DFT results

DFT-r2SCAN predicts that Al impurity at the bcc-Mo Σ13(431)[-111] STGB (segregation site: most open Mo, boundary area per solute atom = 1.01 nm²) (remark: this method missed its lab check) has a solute segregation energy, referenced to a substitutional site in bulk Mo (negative values favour segregation) of 0.04 eV.
r2SCAN+rVV10//rev-vdW-DF2 predicts that SiClN(C(CH3)(NCH3))(CH3)(a) fragmentation to SiN(C(CH3)(NCH3))(CH3)(a) + Cl(a) on (111)-oriented NiSi2 with a terminating layer of Si (remark: not checked against measurements) has a reaction energy for separately adsorbed reactants and products of -0.11 eV.
DFT-r2SCAN gives Si dangling bond back-bonded to one Ge, one O and one Si near the interface of HfO2/SiO2 on Si0.75Ge0.25(001) pseudomorphically strained to Si (0.6 Å into the Si0.75Ge0.25 from interface 1, the upper (001) face of Si0.75Ge0.25 against SiO2, total charge 0, reaction: among the atoms of Si-Cl + H2O, a step that breaks Si-Cl and O-H and forms Si-O, Hf-Cl and O-H) (remark: one path at one site in one model; not checked against measurements) a reactant-state energy measured from the neutral passivated site and a gas-phase H2O molecule at infinite separation of 0.10 eV and a relative energy of the final state (zero = neutral passivated site alone + H2O gas) of -1.93 eV.
DFT-HSE06 predicts that the H-O pair (H(i)–O(i)) in monoclinic zirconium(IV) oxide (charge 0, spin 1/2, about C1 symmetry, nucleus: O with 3 Zr at 2.04 to 2.13 Å, 2.38 Å from the atom with the most spin) (remark: this charge is never the stable one) has a ¹⁷O isotropic hyperfine coupling constant of -23.6 MHz, an electron–nuclear dipolar coupling constant T for ¹⁷O (A∥ = A_iso + 2T) of -12.2 MHz, a ¹⁷O nuclear quadrupole coupling e²Qq/h of 0.90 MHz, a η_Q of 0.54, an integrated spin magnetization in the atom's Voronoi volume of 0.069 electrons and a l = 0 projected spin population in the atom's PAW sphere of 0.003 electrons.
RPBE gives a native Zr interstitial in Zr2Si (dizirconium silicide) (I4/mcm) (remark: not checked against measurements) a defect formation energy (effective), E_f^eff, for the on-stoichiometry crystal at 300 °C of 6.03 eV.
transition-state theory on rev-vdW-DF2//r2SCAN+rVV10 gives the reaction O-H* + HfCp(NMe2)3 → O-Hf(C5H5)(NMe2)2* + HNMe2 (HfCp(NMe2)3 = (cyclopentadienyl)tris(dimethylamido)hafnium) at a full inhibitor layer of 3-hexyne (bound by hexyne + H* → C6H11*; 2.5 per nm²) on amorphous HfO2 surface with an OH density of 6.7 nm⁻² (1.19 nm² periodic slab, gas held at 10 Pa) (remark: not checked against measurements; a surface atom is drawn up, over an unknown barrier; an unconfirmed saddle; one patch of a glass that a learned potential made; with estimated vibrations) a log10 of the net turnover frequency in s⁻¹ at 150 °C, neglecting competing reactions of -25.8, a log10 of the net turnover frequency in s⁻¹ at 250 °C, neglecting competing reactions of -22.2 and a log10 of the net turnover frequency in s⁻¹ at 350 °C, neglecting competing reactions of -19.8.
rev-vdW-DF2 predicts that the reaction CH3CH2NHCH3* → CH3CHNHCH3* + H* on Ni/Si-terminated NiSi(111) (remark: this method missed its lab check; a much lower path may exist; no saddle was found on the path) has a barrier along the proposed path, relative to the adsorbed reactant of 1.27 eV and a top of the proposed energy profile, with the gas-phase reactant as the zero of energy of -0.30 eV.
RPBE on r2SCAN geometries predicts that one impact of a neutral 25 eV Cl atom on rearranged form of amorphous SiO2 with F (incident along the normal, on a line that passes 0.56 Å from F 1.4 Å below the top and 0.92 Å from Si 2.3 Å below the top, slab at 0 K, at the moment of the greatest force on the projectile) (remark: not checked against measurements; one trajectory, not a mean; a learned potential made the glass) has a potential energy with respect to the substrate at rest and the projectile at infinite separation of 8.92 eV.